We ran GGA-PBEsol on CsCaI₃ (Cmcm) and found that its electron band mass is 0.63 m₀.

When Co₂NiAl (P4/mmm) is calculated with LDA, the average DOS within approximately ±0.4 eV of the Fermi level is 1.110 states/eV per atom, the spin polarization near EF is -71.06 % and the largest single-site spin moment (m_max) is 1.423 μB.

We ran WC on CsRhTe2 (R-3m) (remark: doubtful: it includes the strain energy of another functional's geometry) and found that its formation energy is -0.6 eV per atom.

When MgHfIrZn (F4̄3m) is calculated with r2SCAN+rVV10, the mean atomic volume is 16 Å³/atom.

When K2SiP2 (Ibam) is calculated with GGA-PBEsol (remark: without LO-TO splitting), the highest-frequency Γ mode without LO–TO splitting is 484 cm⁻¹.

When Co₄P₄SeS₃ (R3) is calculated with LDA (remark: doubtful: it includes the strain energy of another functional's geometry), the alloy formation enthalpy from the P213 parent compounds CoPS and CoPSe is 13.09 meV atom⁻¹.

When SrCd3In6O12Te (R3m) is calculated with GGA-PBEsol, the electron band mass is 0.19 m₀.

When HgBe₃S₂Se₂ (Pmm2) is calculated with r²SCAN, the density is 5.102 g/cm3, the average nearest-neighbor distance is 2.221 Å, the lattice parameter a is 3.646 Å, the b-axis lattice constant is 3.680 Å, the lattice parameter c is 10.91 Å and the average Be-site bond length (4 nearest neighbors) is 2.196 Å.

We ran GGA-PBEsol on HfAgGa₂ (P4/mmm) (remark: doubtful) and found that its mean Fermi speed is 7.056 10⁵ m/s.

We ran r2SCAN+rVV10 on HfTiRuPtSb2 (Cc) (+0.8% uniaxial strain along [010]) and found that its calculated band-gap energy is 1.1 eV.

We ran r²SCAN on Sr2ZnIn3 (Cm) (on the lattice of Sr2MgIn3) and found that its average DOS within approximately ±0.2 eV of the Fermi level is 0.343 states/eV per atom, its direction-averaged Drude plasma frequency is 3.146 eV and its ρ0λ averaged over transport directions is 30.15 10⁻¹⁶ Ω m².

We ran MS-B86bl on RbReCl₆ (R3̄) and found that its net spin moment is 0.2 μB per atom.